orthorhombic Ba2ZnBi2 (Cmc21) by HSE → calculated E_gap 0.3 eV
CoCu (R-3m), (11-20) surface, 5.0 Å film by HSE → calculated E_gap 0.0 eV
(1 1 0)-oriented tetragonal Zr5Rh4Cu surface (P4/mmm), 7.0 Å thick by HSE → calculated E_gap 0.0 eV
(0 0 1)-oriented monoclinic ZrGa2Al3 surface (C2/c), 3.9 Å thick by HSE → calculated E_gap 0.0 eV